Compound  Space group  Method  Remark  Formation energy referenced to the P$\bar{3}$1m phases of RaBi$_{2}$O$_{6}$ and RaSb$_{2}$O$_{6}$ [meV per atom]
Ra2Bi3SbO12  C2  OFR2  doubtful: it includes the strain energy of another functional's geometry  1.782
Ra2BiSb3O12  C2  OFR2  doubtful: it includes the strain energy of another functional's geometry  2.330
monoclinic RaBiSbO$_{6}$  C2  GGA-PBEsol  -  2.869